Computed values

* bare monoclinic ZrO2(-111), surface Zr atom (bonded to 6 O, and to N of the adsorbate; 1.0 Å below the adsorbate-free surface's top heavy atom; one of 3 alike) beside intact adsorbed ZrCp(NMe2)3, coverage 0.75 per nm²: r²SCAN ΔSCF on r²SCAN+rVV10 geometries (remark: its lab check passed, but had no case like this; its calibration, in a metal, may not carry over; less sure for a transition metal in a compound) core-level Zr 3d5/2 binding energy (from the vacuum level of the adsorbate-free surface, calibrated to one measured line) 186.71 eV